## In3AlP2As2 (Cm), -1% (001) biaxial strain
DFT-PBEsol results
harmonic mean of the directional hole effective masses: 0.113 mₑ
strain-induced change in total energy: 1.737 meV per atom
avg. in-plane stress (+ = tension): -1.093 GPa

## NaNiSe2 (C2/c), -2% biaxial strain in the (001) plane
DFT-PBE results
V/N: 22.0 Å³/atom

## Mg2TiSnO6 (R3), (10-10) biaxial strain, ε∥ = -3.6%, ε⊥ = 0
PET-MAD-S 1.6 (machine-learned potential) results
strain-induced change in total energy: 35.33 meV per atom
avg. in-plane stress (+ = tension): -15.86 GPa

## PbSe, sheet
RPBE results
E_vac − E_CBM: 3.08 eV

## BiVS4 (P-6m2)
PBE+D3(BJ) results
V/N: 20.1 Å³/atom

## PdRuSi (P-62m), +1% (0001) biaxial strain
DFT-PBE results
density of states within about 0.2 eV of the Fermi energy: 0.983 states/eV per atom
highest spin magnetic moment among all atomic sites: 0.001 μ_B

## TaNb5N6 (P-62m), -1.6% (0001) biaxial strain
DFT (LDA) results
V/N: 10.2 Å³/atom

## Rb2Cs2PBr (R-3m)
DFT (LDA) results
remark: without LO-TO splitting
highest Γ-point phonon frequency: 192 cm⁻¹